Calculated properties

Cu2IrGa in F-43m
functional: DFT-r2SCAN
absorption of a small sphere in water (400 to 700 nm): 22 μm²/μm³
absorption of a small sphere in water (700 to 1350 nm): 5.1 μm²/μm³

Y3Zr2N4 in No. 164
functional: r2SCAN+rVV10
colour CIELAB (L*): 78
colour CIELAB (a*): -9
colour CIELAB (b*): 27
colour CIELAB (C*): 28

La4In3Ge in No. 25
functional: DFT-r2SCAN
electrons per atom (filled shells, In 5p): 2.2
band centre from the Fermi level (filled shells, In 5p): -1.42 eV
electrons per atom (filled shells, Ge 4s): 1.4
band centre from the Fermi level (filled shells, Ge 4s): -8.13 eV
electrons per atom (filled shells, Ge 4p): 2.9
band centre from the Fermi level (filled shells, Ge 4p): -1.92 eV

LiGaSnSe4 in No. 82
functional: r2SCAN+rVV10
mean Bader charge (Li): 0.88 e
mean Bader charge (Ga): 1.07 e
mean Bader charge (Sn): 1.28 e
mean Bader charge (Se): -0.81 e

SrIr2In8 in No. 55
functional: DFT-r2SCAN
mean Bader charge (Sr): 1.35 e
mean Bader charge (Ir): -1.31 e
mean Bader charge (In): 0.16 e

RuRh6Pd in No. 123
functional: DFT-r2SCAN
reflectance (450 nm): 77 %
reflectance (550 nm): 81 %
reflectance (633 nm): 82 %
reflectance (650 nm): 82 %

Zr4NiPt in I422
functional: DFT-r2SCAN
mean Bader basin volume (Zr): 18.4 Å³
mean Bader basin volume (Ni): 17.9 Å³
mean Bader basin volume (Pt): 24.7 Å³

CaMg3Ni2 in P6/mmm
functional: DFT-r2SCAN
nearest neighbours (Mg–Ni): 2.62 Å
nearest neighbours (Ca–Ni): 2.93 Å

Tl2CuUBr8 in No. 10
functional: r2SCAN+U
energy above hull: 95 meV/atom
density: 5.00 g/cm³

Zr6CrSn2 in No. 189
functional: DFT-r2SCAN
mean Bader basin volume (Zr): 18.9 Å³
mean Bader basin volume (Cr): 24.0 Å³
mean Bader basin volume (Sn): 31.2 Å³

RbNa2BiF6 in No. 146
functional: DFT-r2SCAN
field gradient Vzz (Rb): 3.10 ×10²¹ V/m²
field gradient's asymmetry (Rb): 0.00
quadrupole coupling size (Rb): 10.0 MHz
highest NQR line (Rb): 5.00 MHz
field gradient Vzz (Bi): -18.4 ×10²¹ V/m²
field gradient's asymmetry (Bi): 0.00

CaGdCuSeS2 in No. 63
functional: DFT-r2SCAN
field gradient Vzz (Ca): -1.66 ×10²¹ V/m²
field gradient's asymmetry (Ca): 0.47
quadrupole coupling size (Ca): 1.63 MHz
highest NQR line (Ca): 0.342 MHz
field gradient Vzz (Gd): 6.94 ×10²¹ V/m²
field gradient's asymmetry (Gd): 0.32

CaCuSn3 in No. 65
functional: DFT-r2SCAN
states at Fermi level with spin-orbit coupling: 0.30 per eV per atom

CsRbNaCl3 in P21/m
functional: r2SCAN+rVV10
electron density of states mass: 0.43 m_e
effective density of conduction states at 300 K: 7.1e+18 per cm³
distance to the next conduction band: 0.73 eV
hole mass: 2.4 m_e
hole density of states mass: 4.2 m_e
effective density of valence states at 300 K: 2.1e+20 per cm³

Rb(NH3)2Te in C2/c
functional: DFT-HSE06
theoretical band gap: 0.00 eV

BaLaAu2Sn2 in No. 164
functional: DFT-r2SCAN
mean spins with what they induce (Ba): 0.11 μB
mean spins with what they induce (La): 0.07 μB
mean spins with what they induce (Sn): 0.20 μB